First-principles data

1. monoclinic HfZrS3Te (space group P2/m, no. 10), Sc incorporated on the Hf sublattice (Sc_Hf) (4-fold site), 1 in 4: HSE06+D3(BJ) substitution energy -0.28 eV
2. trigonal U2N3 (space group P-3m1, no. 164): HSEsol largest spin moment on one atom 1.240 μB